Calculated properties

orthorhombic Ti6Mn3TlCd2 [Cmmm]
functional: PBEsol
bulk elastic modulus: 136 GPa

pyrite-type magnesium ditelluride [Pa-3]
functional: PET-OMAD-S (machine-learned potential)
bulk elastic modulus: 41 GPa

tetragonal silver aluminium oxide [I-42d]
functional: PET-OMAD-S (machine-learned potential)
bulk elastic modulus: 124 GPa

orthorhombic CsMg2Hg2As3 [Pmmm]
functional: PBEsol
bulk elastic modulus: 30 GPa

orthorhombic InAlGa2Sb4 [Amm2]
functional: PET-OMAD-S (machine-learned potential)
bulk elastic modulus: 48 GPa

ZnO [F-43m]
functional: AFQMC
bulk elastic modulus: 149 GPa
experiment: ZnO (zincite, P63mc): bulk modulus 138.9 GPa (polycrystal, 298 K, isothermal, 99% dense, ultrasonic interferometry)

Ga5AsSb4 [I-4m2]
functional: PBEsol
bulk elastic modulus: 54 GPa

WRu2Cu [Fm-3m]
functional: PBEsol
bulk elastic modulus: 293 GPa

MgCo3Al2 [P4/mmm]
functional: PET-OMat-S (machine-learned potential)
bulk elastic modulus: 139 GPa

tetragonal Hf5Ag [P4/mmm]
functional: MACE-MPA-0 (machine-learned potential)
bulk elastic modulus: 113 GPa

rhombohedral Sc2YAlO6 [R-3]
functional: r²SCAN
bulk elastic modulus: 160 GPa

HfRu2B2 [I4/mmm]
functional: HSE06
bulk elastic modulus: 115 GPa

monoclinic LiAg2Sc3O6 [C2/m]
functional: MACE-MPA-0 (machine-learned potential)
bulk elastic modulus: 113 GPa

In5As3O3 [Pmm2]
functional: PBEsol
bulk elastic modulus: 47 GPa

tetragonal Cs2HgF5 [P4/mmm]
functional: PET-MAD-S 1.6 (machine-learned potential)
bulk elastic modulus: 20 GPa

rhombohedral Al7PAs5Sb [R3m]
functional: PET-OMat-S (machine-learned potential)
bulk elastic modulus: 65 GPa

Hf3NbPd2 [P4mm]
functional: PBEsol
bulk elastic modulus: 157 GPa

triclinic Ba2TlInBr5Cl [P1]
functional: PBEsol
bulk elastic modulus: 15 GPa

hexagonal AlYZn4 [P6/mmm]
functional: HSE06
bulk elastic modulus: 75 GPa

tetragonal Ag2GaBS4 [I-4]
functional: PBEsol
bulk elastic modulus: 86 GPa

CeSn3O8 [Pm-3m]
functional: MACE-MPA-0 (machine-learned potential)
remark: doubtful: the cell is unstable against strain in DFT
bulk elastic modulus: 170 GPa

hexagonal CaRhP [P63/mmc]
functional: PBEsol
bulk elastic modulus: 99 GPa

hexagonal MgPbSSe [P-6m2]
functional: LDA
bulk elastic modulus: 66 GPa

Ta2Ti2VN5 [P-6m2]
functional: PET-OMat-S (machine-learned potential)
bulk elastic modulus: 294 GPa